DFT results

formula, symmetry, case, method, result
W₂MoTiSi₅, Cm, -, PET-MAD-S 1.6 (machine-learned potential), Hill shear modulus 126.0 GPa; Young's modulus (Voigt–Reuss–Hill average) 312.0 GPa; Voigt-Reuss-Hill Poisson ratio ν_VRH 0.239; longitudinal sound velocity v_l (polycrystalline) 6.502 km/s; S-wave velocity of the polycrystalline material 3.810 km/s; Debye temperature from elastic constants 523.5 K
In₆N₅P, Cm, -, GFN1-xTB (tight binding), Hill shear modulus 24.17 GPa; Young's modulus (Voigt–Reuss–Hill average) 65.18 GPa; Voigt-Reuss-Hill Poisson ratio ν_VRH 0.348; empirically estimated Vickers hardness 3.650 GPa; longitudinal sound velocity v_l (polycrystalline) 4.229 km/s; S-wave velocity of the polycrystalline material 2.040 km/s
NbAs, I4₁md, at the lattice parameters of NbP, SevenNet-l3i5 (machine-learned potential), Hill shear modulus 81.61 GPa; Young's modulus (Voigt–Reuss–Hill average) 223.4 GPa; C11 389.8 GPa; C12 278.8 GPa; C13 242.7 GPa; C33 301.9 GPa
W₃Ag, R-3m, -, EAM (force field), Hill shear modulus 111.8 GPa; Young's modulus (Voigt–Reuss–Hill average) 293.4 GPa; C11 421.7 GPa; C12 185.3 GPa; C13 172.3 GPa; C33 435.6 GPa
rock-salt ScSb, Fm-3m, -, MACE-MPA-0 (machine-learned potential), Hill shear modulus 40.40 GPa; Young's modulus (Voigt–Reuss–Hill average) 100.6 GPa; C11 151.0 GPa; C12 23.43 GPa; C44 29.51 GPa; Voigt-Reuss-Hill Poisson ratio ν_VRH 0.246
InGaSeTe, Cm, -, MACE-MPA-0 (machine-learned potential), Hill shear modulus 19.28 GPa; Young's modulus (Voigt–Reuss–Hill average) 50.42 GPa; Voigt-Reuss-Hill Poisson ratio ν_VRH 0.307; longitudinal sound velocity v_l (polycrystalline) 3.348 km/s; S-wave velocity of the polycrystalline material 1.766 km/s; Debye temperature from elastic constants 197.8 K
AlSc₄N₅, R-3m, -, DFT (PBE), Hill shear modulus 146.4 GPa; Young's modulus (Voigt–Reuss–Hill average) 355.1 GPa; C11 414.3 GPa; C12 114.4 GPa; C13 87.35 GPa
CaAgAs, P6₃/mmc, at the lattice parameters of CaAuAs, DFT (PBEsol), Hill shear modulus 31.98 GPa; Young's modulus (Voigt–Reuss–Hill average) 81.78 GPa; C11 147.6 GPa; C12 77.49 GPa; C13 26.16 GPa; C33 67.52 GPa